PuGa in P4/mmm was studied in PET-OMat-S (machine-learned potential) (remark: not the ground state), where its volume equals 21.6 Å³ per atom.
Ti5Ga3 in Cmmm was studied in rMS-RPBEl, where its density of states within about 0.2 eV of the Fermi level equals 0.886 states/eV per atom.
Cd5Se4Te in R3m was studied in SevenNet-0 (machine-learned potential), where its shear modulus (Hill average) equals 11.74 GPa, its Young's modulus (Hill average) equals 32.18 GPa, its elastic constant C11 equals 59.33 GPa, its elastic constant C12 equals 33.29 GPa, its elastic constant C13 equals 31.08 GPa and its elastic constant C33 equals 64.73 GPa.
Within PET-OMAD-S+D3(BJ) (machine-learned potential), SnPtSSe3 in Cm (remark: doubtful: it relaxed to a cell whose proportions differ from the given one's by over 8%) is found to have a shear modulus (Hill average) of 29.78 GPa, a Young's modulus (Hill average) of 76.56 GPa and a Poisson's ratio (Hill average) of 0.286.
PbMgSSe in R-3m (R3m chemical order, 12% hetero-pairs) was studied in r²SCAN, where its volume equals 23.4 Å³ per atom.
Zr4PtCu in I422 (biaxially strained by +1% in the (100) plane) was studied in BEEF-vdW, where its volume equals 20.1 Å³ per atom.
Mn4Rh4Ir3PtSi4 in P-43m was studied in r²SCAN, where its density of states within about 0.4 eV of the Fermi level equals 0.356 states/eV per atom, its spin polarisation near the Fermi level equals 23.45 % and its largest spin moment on one atom equals 3.871 μB.
WMoAs2Br2 in P3m1 was studied in LDA, where its volume equals 19.2 Å³ per atom.